{"compound": "Pt2RhLa", "space_group": "No. 166", "method": "DFT-r2SCAN", "EFG Vzz (Pt) [×10²¹ V/m²]": -21.6, "platinum electric field gradient (EFG) asymmetry parameter": 0.53}
{"compound": "Bi2Pt2Mg5", "space_group": "No. 64", "method": "DFT-r2SCAN", "EFG Vzz (Pt) [×10²¹ V/m²]": -18.2, "platinum electric field gradient (EFG) asymmetry parameter": 0.33}
{"compound": "IrRhSr2", "space_group": "No. 38", "method": "DFT-r2SCAN", "EFG Vzz (Ir) [×10²¹ V/m²]": 4.95, "iridium electric field gradient (EFG) asymmetry parameter": 0.87, "magnitude of CQ(Ir) [MHz]": 97.7, "highest-frequency Ir NQR line [MHz]": 54.6}
{"compound": "IrMn4V5", "space_group": "No. 123", "method": "DFT-r2SCAN", "EFG Vzz (Ir) [×10²¹ V/m²]": -2.19, "iridium electric field gradient (EFG) asymmetry parameter": 0.00, "magnitude of CQ(Ir) [MHz]": 43.2, "highest-frequency Ir NQR line [MHz]": 21.6}
{"compound": "CuPt2Ca4", "space_group": "No. 166", "method": "DFT-r2SCAN", "EFG Vzz (Pt) [×10²¹ V/m²]": -1.31, "platinum electric field gradient (EFG) asymmetry parameter": 0.00}
{"compound": "HgSrK2Cl6", "space_group": "No. 146", "method": "r2SCAN+rVV10", "EFG Vzz (Hg) [×10²¹ V/m²]": 2.59, "mercury electric field gradient (EFG) asymmetry parameter": 0.00}
{"compound": "HgCsAsO4", "space_group": "No. 2", "method": "DFT-r2SCAN", "EFG Vzz (Hg) [×10²¹ V/m²]": -44.8, "mercury electric field gradient (EFG) asymmetry parameter": 0.48}
{"compound": "Sn4Ir4Ca3", "space_group": "No. 217", "method": "DFT-r2SCAN", "EFG Vzz (Ir) [×10²¹ V/m²]": -7.22, "iridium electric field gradient (EFG) asymmetry parameter": 0.00}